* ordered AlAs0.75Sb0.25 (No. 8): DFT-PBEsol (remark: doubtful) static k value 12.2